formula & symmetry & case & method & remark & result \\
\hline
NiAuSn8 & C222, No. 21 & -0.75% uniaxial strain along [010] & PBEsol & - & lattice constant a 6.416 Å; unit-cell edge length b 11.34 Å; cell length c 6.436 Å; crystallographic density Dx 8.548 g cm⁻³; nearest-neighbor distance averaged over all atoms 2.711 Å; min. Ni–1NN distance 2.694 Å \\
fluorite-type cobalt disilicide & Fm-3m, No. 225 & +3% uniaxial strain along [110], other dimensions held & PBE & - & theoretical electronic band gap 0.00 eV \\
MnAg & R-3m & - & PET-OMat-S (machine-learned potential) & not the ground state & G_Hill 32.57 GPa; VRH Young's modulus 86.27 GPa; elastic modulus C11 117.8 GPa; elastic modulus C12 52.75 GPa; elastic modulus C13 57.33 GPa; elastic modulus C33 180.5 GPa \\
CuPt-ordered In0.5Ga0.5P & R3m, No. 160 & - & PET-OMAD-S (machine-learned potential) & - & V/N 22.7 Å³/atom \\
LaSi2 & P4332 & - & PET-OMat-S (machine-learned potential) & doubtful: the cell is unstable against strain in DFT & elastic modulus C11 31.16 GPa; elastic modulus C12 97.64 GPa; elastic modulus C44 27.30 GPa \\
B1 lanthanum monosulfide & - & - & PBEsol & - & DOS near EF (about ±0.2 eV) 0.541 states/eV per atom; average Fermi velocity 7.308 10⁵ m/s; G_Hill 43.61 GPa; VRH Young's modulus 112.7 GPa; elastic modulus C11 221.2 GPa; elastic modulus C12 25.22 GPa \\
Zn8S7Se & P3m1 & at 15 GPa & PBEsol & - & V/N 17.0 Å³/atom \\
BiGaSb2Te6 & R3m, No. 160 & on the lattice of BiInSb2Te6 & r²SCAN+D3(BJ) & - & DOS near EF (about ±0.2 eV) 0.097 states/eV per atom \\